arsenopyrite-type AsOsS
functional: r²SCAN+rVV10
net magnetic moment: 0.00 μB/atom

AgAlSSe (space group Cc)
functional: DFT-r2SCAN
net magnetic moment: 0.00 μB/atom

La$_2$Mo$_3$O$_{12}$ (space group C2/c)
functional: DFT-r2SCAN
net magnetic moment: 0.00 μB/atom

K$_3$Nb$_8$O$_{21}$ (space group P6$_3$/mcm)
functional: DFT-r2SCAN
net magnetic moment: 0.00 μB/atom

Ag2CdSnSeS3 (space group P1)
functional: HSE06+D3
net magnetic moment: 0.00 μB/atom

La$_3$Sn$_2$Zn (space group Pnma)
functional: r²SCAN+rVV10
remark: the magnetic order is undecided
net magnetic moment: 0.18 μB/atom

CuHg2GaS4 (space group I-42m)
functional: r²SCAN+rVV10
net magnetic moment: 0.00 μB/atom

Al$_2$Sr$_3$Zn$_4$ (space group C2/m)
functional: DFT-r2SCAN
net magnetic moment: 0.00 μB/atom